Calculated properties

formula & symmetry & system & theory & remark & formation energy per atom [eV atom⁻¹] & experiment \\
\hline
cubic KBaP & F-43m & - & HSE06 & - & -0.78 & - \\
cubic Ir3Sn & Pm-3m & - & RPA@r²SCAN & - & -0.03 & - \\
orthorhombic Na2GeO3 & Cmc2_1 & - & r²SCAN+rVV10 & - & -2.02 & - \\
trigonal Rh6FeIr & P-3m1 & periodic 2/2 multilayer & r2SCAN & doubtful & -0.05 & - \\
SrCaMg2Cu4 & P4/mmm & 1 + 1 superlattice & SCAN+rVV10 & doubtful: it includes the strain energy of another functional's geometry & -0.02 & - \\
CdI2-type SiS2 & P-3m1 & - & rVV10 & - & -0.62 & SiS2 (Ibam): formation enthalpy = -250.6 kJ/mol (298 K) \\
Ta2Al3 & C2/m & - & PET-OMat-S (machine-learned potential) & - & -0.22 & Ta2Al3 (phase not stated): formation enthalpy = -94.6 kJ/mol (298 K, Knudsen effusion mass spectrometry) \\
rock-salt CaO & - & - & AM05 & - & -3.07 & formation enthalpy = -634.9 kJ/mol (cubic, 298 K) \\
Ni3Sn & Pmmn & - & optB88-vdW & doubtful: it includes the strain energy of another functional's geometry & -0.07 & Ni3Sn (MgCd3 type, P63/mmc): formation enthalpy = -24.6 kcal/mol (298 K) \\
hexagonal BaSi2 & P6/mmm & - & PET-OMAD-S (machine-learned potential) & - & -0.39 & BaSi2 (Pnma): formation enthalpy = -36.6 kcal/mol (298 K) \\
TaCo2 & Fd-3m & - & r2SCAN & doubtful & -0.12 & - \\
orthorhombic WV2Re2Al & Imm2 & periodic 1/1 multilayer & HSE06 & - & -0.15 & - \\